{"formula": "V2SiO5", "sg": "I41/amd", "xc": "DFT-HSE06", "cell volume per atom [Å^3/atom]": 11.2}
{"formula": "Sn₇W₈TcO₃₂", "sg": "C2", "case": "(11-1) surface plane", "xc": "DFT-r2SCAN", "specific surface energy [J/m^2]": 0.40}